At the r2SCAN0 level, delafossite LaCuO2 shows a calculated minimum direct energy gap of 5.069 eV.